Calculated properties

r²SCAN+rVV10 predicts that SiMe2(NMe2)2 adsorbed on fluorinated monoclinic HfO2(-111), with 18.3 F per nm² (coverage 0.76 per nm², intact) (remark: the surface is metastable, as it has a lower form; a bond of the surface opens) has a deformation energy of the surface of 2.47 eV, a deformation energy of the adsorbate of 0.76 eV, an E_int between the deformed adsorbate and surface of -5.05 eV and a nonlocal dispersion contribution to the adsorption energy of -0.37 eV. r²SCAN+rVV10 gives SiCl4 adsorbate on a bare hexagonal La2O3(0001) slab (intact molecule, surface coverage 0.83 nm^-2) (remark: at best metastable, as a reacted form is lower in r2SCAN+rVV10) a deformation energy of the surface of 1.15 eV, a deformation energy of the adsorbate of 2.42 eV, an E_int between the deformed adsorbate and surface of -5.32 eV, a nonlocal dispersion contribution to the adsorption energy of -0.45 eV, an adsorption ΔZPE of 0.02 eV and a harmonic wavenumber of the highest-frequency adsorbate mode of 782 cm⁻¹. r²SCAN+rVV10 predicts that NH3* on bixbyite Y2O3(111) fluorinated to 9.3 F per nm² (intact molecule, surface coverage 0.52 nm^-2) (remark: one of several forms of this termination) has a deformation energy of the surface of 0.10 eV, a deformation energy of the adsorbate of 0.00 eV, an E_int between the deformed adsorbate and surface of -1.11 eV, a nonlocal dispersion contribution to the adsorption energy of -0.11 eV, an adsorption ΔZPE of 0.10 eV and a harmonic wavenumber of the highest-frequency adsorbate mode of 3588 cm⁻¹. r²SCAN+rVV10 predicts that SiCl4 adsorbed on the α-cristobalite SiO2 (101) surface (4.9 single silanols nm⁻²) (intact molecule, surface coverage 0.61 nm^-2) has a deformation energy of the surface of 0.00 eV, a deformation energy of the adsorbate of 0.00 eV, an E_int between the deformed adsorbate and surface of -0.42 eV, a nonlocal dispersion contribution to the adsorption energy of -0.27 eV, an adsorption ΔZPE of 0.01 eV and a harmonic wavenumber of the highest-frequency adsorbate mode of 611 cm⁻¹. r²SCAN+rVV10 predicts that TaCl5 adsorbed on bare Ru(0001) (coverage 0.99 per nm², intact) has a deformation energy of the surface of 0.33 eV, a deformation energy of the adsorbate of 2.61 eV, an E_int between the deformed adsorbate and surface of -7.01 eV, a nonlocal dispersion contribution to the adsorption energy of -0.97 eV, an adsorption ΔZPE of 0.01 eV and a harmonic wavenumber of the highest-frequency adsorbate mode of 337 cm⁻¹. r²SCAN+rVV10 gives Si(nPr)(OMe)3 adsorbed on hydroxylated monoclinic ZrO2(-111), with 4.5 bridging OH per nm² (intact molecule, surface coverage 0.75 nm^-2) (remark: a bond of the surface opens) a deformation energy of the surface of 0.77 eV, a deformation energy of the adsorbate of 3.19 eV, an E_int between the deformed adsorbate and surface of -6.26 eV and a nonlocal dispersion contribution to the adsorption energy of -0.82 eV. r²SCAN+rVV10 predicts that N2O adsorbed on the clean Rh(111) surface (intact molecule, surface coverage 1.01 nm^-2) (remark: at best metastable, as a reacted form is lower in r2SCAN+rVV10) has a deformation energy of the surface of 0.17 eV, a deformation energy of the adsorbate of 3.42 eV, an E_int between the deformed adsorbate and surface of -4.31 eV, a nonlocal dispersion contribution to the adsorption energy of -0.26 eV, an adsorption ΔZPE of -0.01 eV and a harmonic wavenumber of the highest-frequency adsorbate mode of 1508 cm⁻¹. r²SCAN+rVV10 gives AsCl3 adsorbed on the hydroxylated α-Al2O3 (0001) surface (15.3 bridging OH nm⁻²) (intact molecule, surface coverage 0.73 nm^-2) a deformation energy of the surface of 0.12 eV, a deformation energy of the adsorbate of 0.07 eV, an E_int between the deformed adsorbate and surface of -0.99 eV, a nonlocal dispersion contribution to the adsorption energy of -0.33 eV, an adsorption ΔZPE of 0.01 eV and a harmonic wavenumber of the highest-frequency adsorbate mode of 382 cm⁻¹. r²SCAN+rVV10 predicts that RuO4 adsorbed on Si(100)-(2×1), with one OH and one H on each dimer, and every OH on the same side of the row (coverage 0.85 per nm², intact) (remark: the gap nearly closes, so it's sensitive to the cell and method; at best metastable, as a reacted form is lower in r2SCAN+rVV10; a bond of the surface opens) has a deformation energy of the surface of 2.17 eV, a deformation energy of the adsorbate of 3.16 eV, an E_int between the deformed adsorbate and surface of -8.15 eV, a nonlocal dispersion contribution to the adsorption energy of -0.25 eV, an adsorption ΔZPE of 0.03 eV and a harmonic wavenumber of the highest-frequency adsorbate mode of 979 cm⁻¹. r²SCAN+rVV10 predicts that EtCOOH adsorbed on Co(0001), with a full layer of H in fcc hollows (intact molecule, surface coverage 1.19 nm^-2) has a deformation energy of the surface of 0.00 eV, a deformation energy of the adsorbate of 0.00 eV, an E_int between the deformed adsorbate and surface of -0.43 eV and a nonlocal dispersion contribution to the adsorption energy of -0.31 eV. r²SCAN+rVV10 gives HBr on Si0.5Ge0.5(100) with Si–OH and Ge–H on every dimer, arranged on alternate sides of the row (intact molecule, surface coverage 0.82 nm^-2) (remark: one random arrangement of the alloy) a deformation energy of the surface of 0.04 eV, a deformation energy of the adsorbate of 0.04 eV, an E_int between the deformed adsorbate and surface of -0.55 eV, a nonlocal dispersion contribution to the adsorption energy of -0.12 eV, an adsorption ΔZPE of 0.04 eV and a harmonic wavenumber of the highest-frequency adsorbate mode of 1931 cm⁻¹. r²SCAN+rVV10 predicts that HNMe2 adsorbed on Ge(100)-(2×1), with one H on each dimer atom (intact molecule, surface coverage 0.78 nm^-2) has a deformation energy of the surface of 0.01 eV, a deformation energy of the adsorbate of 0.00 eV, an E_int between the deformed adsorbate and surface of -0.32 eV and a nonlocal dispersion contribution to the adsorption energy of -0.17 eV. r²SCAN+rVV10 predicts that HCl adsorbed on fluorinated MgO(111), with 13.1 bridging F per nm² (coverage 1.09 per nm², intact) has a deformation energy of the surface of 0.01 eV, a deformation energy of the adsorbate of 0.00 eV, an E_int between the deformed adsorbate and surface of -0.15 eV, a nonlocal dispersion contribution to the adsorption energy of -0.08 eV, an adsorption ΔZPE of 0.03 eV and a harmonic wavenumber of the highest-frequency adsorbate mode of 2917 cm⁻¹. r²SCAN+rVV10 predicts that SiMe2(NMe2)2 adsorbed on a free monolayer of MoS2 (coverage 0.72 per nm², intact) has a deformation energy of the surface of 0.00 eV, a deformation energy of the adsorbate of 0.08 eV, an E_int between the deformed adsorbate and surface of -0.62 eV and a nonlocal dispersion contribution to the adsorption energy of -0.47 eV. r²SCAN+rVV10 gives trifluoroacetylacetone (enol) adsorbed on bare W(110) (coverage 0.88 per nm², intact) a deformation energy of the surface of 0.39 eV, a deformation energy of the adsorbate of 3.19 eV, an E_int between the deformed adsorbate and surface of -6.92 eV and a nonlocal dispersion contribution to the adsorption energy of -0.81 eV. r²SCAN+rVV10 gives HfCl4 adsorbed on bare β-Mo2N(001) (coverage 0.69 per nm², intact) (remark: the surface is metastable, as it has a lower form) a deformation energy of the surface of 0.55 eV, a deformation energy of the adsorbate of 2.93 eV, an E_int between the deformed adsorbate and surface of -7.55 eV, a nonlocal dispersion contribution to the adsorption energy of -0.81 eV, an adsorption ΔZPE of 0.03 eV and a harmonic wavenumber of the highest-frequency adsorbate mode of 299 cm⁻¹. r²SCAN+rVV10 predicts that Me3Al on the unpassivated GaSb(110) surface (intact molecule, surface coverage 0.63 nm^-2) has a deformation energy of the surface of 0.51 eV, a deformation energy of the adsorbate of 2.33 eV, an E_int between the deformed adsorbate and surface of -3.88 eV and a nonlocal dispersion contribution to the adsorption energy of -0.35 eV. r²SCAN+rVV10 predicts that the HfCl4/GaN(10-10) adsorption system with a bare substrate (intact molecule, surface coverage 1.01 nm^-2) has a deformation energy of the surface of 2.05 eV, a deformation energy of the adsorbate of 4.69 eV, an E_int between the deformed adsorbate and surface of -10.74 eV, a nonlocal dispersion contribution to the adsorption energy of -0.69 eV, an adsorption ΔZPE of 0.03 eV and a harmonic wavenumber of the highest-frequency adsorbate mode of 308 cm⁻¹. r²SCAN+rVV10 predicts that SiCl4 adsorbed on bare Ni(100) (coverage 1.04 per nm², intact) (remark: at best metastable, as a reacted form is lower in r2SCAN+rVV10) has a deformation energy of the surface of 0.13 eV, a deformation energy of the adsorbate of 0.03 eV, an E_int between the deformed adsorbate and surface of -0.87 eV, a nonlocal dispersion contribution to the adsorption energy of -0.49 eV, an adsorption ΔZPE of 0.01 eV and a harmonic wavenumber of the highest-frequency adsorbate mode of 617 cm⁻¹. r²SCAN+rVV10 gives butanal adsorbed on bare Mo(110) (intact molecule, surface coverage 0.89 nm^-2) a deformation energy of the surface of 0.26 eV, a deformation energy of the adsorbate of 2.39 eV, an E_int between the deformed adsorbate and surface of -5.25 eV and a nonlocal dispersion contribution to the adsorption energy of -0.49 eV. r²SCAN+rVV10 gives adsorbed CF4 on clean anatase-TiO2(101) (intact molecule, surface coverage 0.86 nm^-2) a deformation energy of the surface of 0.01 eV, a deformation energy of the adsorbate of 0.02 eV, an E_int between the deformed adsorbate and surface of -0.36 eV, a nonlocal dispersion contribution to the adsorption energy of -0.18 eV, an adsorption ΔZPE of 0.02 eV and a harmonic wavenumber of the highest-frequency adsorbate mode of 1268 cm⁻¹. r²SCAN+rVV10 gives SnCl4 on a β-Si3N4(0001) substrate with NH2 and NH areal densities of 6.0 and 6.0 nm⁻², respectively (intact molecule, surface coverage 0.67 nm^-2) a deformation energy of the surface of 0.78 eV, a deformation energy of the adsorbate of 1.60 eV, an E_int between the deformed adsorbate and surface of -3.55 eV, a nonlocal dispersion contribution to the adsorption energy of -0.43 eV, an adsorption ΔZPE of 0.02 eV and a harmonic wavenumber of the highest-frequency adsorbate mode of 364 cm⁻¹. r²SCAN+rVV10 predicts that clean monoclinic WO3(001) substrate after MoF6 adsorption (intact molecule, surface coverage 0.92 nm^-2) has a deformation energy of the surface of 0.06 eV, a deformation energy of the adsorbate of 0.07 eV, an E_int between the deformed adsorbate and surface of -0.83 eV and a nonlocal dispersion contribution to the adsorption energy of -0.35 eV. r²SCAN+rVV10 predicts that Ru(EtCp)2 adsorbed on amorphous InGaZnO4 with 6.9 OH per nm² (intact molecule, surface coverage 0.86 nm^-2) (remark: one small patch, and a learned potential made the glass; the surface is metastable, as it has a lower form) has a deformation energy of the surface of 0.12 eV, a deformation energy of the adsorbate of 0.07 eV, an E_int between the deformed adsorbate and surface of -1.42 eV and a nonlocal dispersion contribution to the adsorption energy of -0.71 eV. r²SCAN+rVV10 gives the SnCl4/RuAl(110) adsorption system with a bare substrate (intact molecule, surface coverage 1.00 nm^-2) (remark: partly dissociated, with a bond stretched by over 18%; at best metastable, as a reacted form is lower in r2SCAN+rVV10) a deformation energy of the surface of 0.22 eV, a deformation energy of the adsorbate of 3.95 eV, an E_int between the deformed adsorbate and surface of -8.03 eV, a nonlocal dispersion contribution to the adsorption energy of -0.61 eV, an adsorption ΔZPE of -0.01 eV and a harmonic wavenumber of the highest-frequency adsorbate mode of 371 cm⁻¹. r²SCAN+rVV10 gives (allyl)(cyclopentadienyl)palladium adsorbed on bare Cu(111) (intact molecule, surface coverage 1.14 nm^-2) (remark: partly dissociated, with a bond stretched by over 18%) a deformation energy of the surface of 0.26 eV, a deformation energy of the adsorbate of 3.46 eV, an E_int between the deformed adsorbate and surface of -5.21 eV and a nonlocal dispersion contribution to the adsorption energy of -0.81 eV. r²SCAN+rVV10 gives HCl adsorbed on θ-TaN(0001) whose next N layer is fully replaced by NH (intact molecule, surface coverage 1.12 nm^-2) (remark: an idealized termination; at best metastable, as a reacted form is lower in r2SCAN+rVV10) a deformation energy of the surface of 0.06 eV, a deformation energy of the adsorbate of 0.02 eV, an E_int between the deformed adsorbate and surface of -0.48 eV, a nonlocal dispersion contribution to the adsorption energy of -0.14 eV, an adsorption ΔZPE of 0.04 eV and a harmonic wavenumber of the highest-frequency adsorbate mode of 2463 cm⁻¹. r²SCAN+rVV10 gives HfCl4 adsorbed on the clean Ti(0001) surface (intact molecule, surface coverage 0.84 nm^-2) (remark: may include a change of the slab's magnetic state; the slab's magnetism is unchecked; the slab's magnetism is probably much exaggerated; at best metastable, as a reacted form is lower in r2SCAN+rVV10) a deformation energy of the surface of 1.28 eV, a deformation energy of the adsorbate of 4.32 eV, an E_int between the deformed adsorbate and surface of -9.87 eV, a nonlocal dispersion contribution to the adsorption energy of -0.68 eV, an adsorption ΔZPE of 0.02 eV and a harmonic wavenumber of the highest-frequency adsorbate mode of 277 cm⁻¹. r²SCAN+rVV10 gives HfCp(NMe2)3 adsorbed on TiN(111), with a full layer of NH in the places of the next N (coverage 0.68 per nm², intact) (remark: an idealized termination) a deformation energy of the surface of 0.04 eV, a deformation energy of the adsorbate of 0.05 eV, an E_int between the deformed adsorbate and surface of -0.96 eV and a nonlocal dispersion contribution to the adsorption energy of -0.71 eV.